AuCuIn (110) (space group I4mm) (9.6 Å film) was studied in SCAN (remark: doubtful: it includes the strain energy of another functional's geometry), where its surface energy σ equals 0.57 J m-2.

InAu2Sb (11-20) (space group R-3m) (10.4 Å film) was studied in r2SCAN+SOC, where its work function equals 4.58 eV.

Within MACE-MPA-0 (machine-learned potential), Nb_Ti in Cu3Au-type TiIr3 (1 in 8) is found to have a substitution energy E_sub of 0.56 eV.

Ba2Mg6In (100) (space group C2/m) (5.3 Å film) was studied in hybrid DFT (HSE06), where its work function equals 2.69 eV.

InGa4NAs4 (space group Cm) was studied in B3PW91, where its calculated largest energy gap near the Fermi level equals 0.535 eV and its calculated energy gap between occupied and unoccupied states equals 0.535 eV.

Sc6Sb3AsSe2 (010) (space group C2/m) (17.7 Å film) was studied in DFT (PBEsol), where its surface energy σ equals 1.02 J m-2.

Within hybrid DFT (HSE06), MgVO3 (010) (space group Cmcm) (15.2 Å film) is found to have a max. atomic spin moment m_s of 0.785 Bohr magnetons.

ScFeCo2C (space group P4/mmm) was studied in DFT (r2SCAN), where its mean density of states in a window of roughly ±0.4 eV centred on E_F equals 0.539 states/eV per atom, its spin polarisation in the vicinity of the Fermi level equals 10.24 %, its second-order elastic constant C11 equals 188.5 GPa, its second-order elastic constant C12 equals 218.5 GPa, its second-order elastic constant C13 equals 95.12 GPa and its second-order elastic constant C33 equals 296.3 GPa.

Hf2Zr7 (space group P-62m) was studied in HISS, where its mean density of states in a window of roughly ±0.4 eV centred on E_F equals 0.729 states/eV per atom.

AlNi6Cu (space group P4/mmm) was studied in DFT (PBEsol), where its cell volume per atom equals 10.7 Å3/atom.

Ga2PbBr6 (space group R3) was studied in MACE-MPA-0+D3(BJ) (machine-learned potential), where its bulk modulus B equals 9 GPa.

Zr3Ti2Pt (space group Cmmm) was studied in MS-B86bl, where its mean density of states in a window of roughly ±0.4 eV centred on E_F equals 1.167 states/eV per atom.